Calculated properties

With r²SCAN+rVV10, we obtain for the 180° domain wall on (10-10) in wurtzite CuI (the zigzag inversion boundary IDB*) a mean Cu bond length in the bulk-like region of a domain of 2.589 Å, a l_av(Cu), domain wall of 2.640 Å and a mean copper bond length at the transition state of the moving domain wall of 2.639 Å.